Computed values

* MgO (space group Fm-3m), Ga on Mg's site next to a vacancy of Mg, charge +2, spin 3/2, about C2v symmetry, nucleus: O with 6 Mg at 2.08 to 2.14 Å, 2.95 Å from the atom with the most spin, mean of 4 alike: r2SCAN on HSE06 geometries (remark: in a test radical the isotropic part was over 25% off the all-electron value) isotropic ¹⁷O hyperfine coupling a -1.00 MHz, axial ¹⁷O hyperfine coupling b (A∥ = a + 2b) -1.74 MHz
* reaction chd* → cyclo[CH2CHCHCHCHCH]* + H* on Mo(110) precovered with 2.3 acac per nm², 1.75 nm² cell, acac: acetylacetonate, chd: 1,3-cyclohexadiene: r2SCAN+rVV10//rev-vdW-DF2 (remark: the same calculation in rev-vdW-DF2 missed its lab check on clean surfaces' barriers; the layer has a lower arrangement that the search missed) activation barrier from the adsorbed reactant 0.34 eV
* reaction Ti(N(CH3)2)2Cl2* → Ti(N(CH3)2)2Cl* + Cl* on Si-terminated C54-TiSi2(111) precovered with 5.1 I per nm², simulation cell of 1.36 nm² in the surface plane: r2SCAN+rVV10//rev-vdW-DF2 (remark: the same calculation in rev-vdW-DF2 missed its lab check on clean surfaces' barriers; the barrier may be too high, as the path starts above the reactants' lowest state; the layer rearranges into a higher form than its reference, and a lower one may exist; any barrier to entering the layer is left out) energy of the transition state relative to the gas-phase reactant -0.29 eV
* monoclinic hafnia (space group P21/c, No. 14), tungsten–vacancy complex (W_Hf–v_O), O sublattice position coordinated by 3 Hf atoms, mean separation 2.08 Å, total spin magnetization 3 μB (charge state -1), 2 μB (charge state -2): r²SCAN (remark: the spin is unsure) mass-weighted displacement ΔQ between the charge states (-1/-2) 2.73 amu^½ Å, largest displacement of an atom between the charge states (-1/-2) 0.15 Å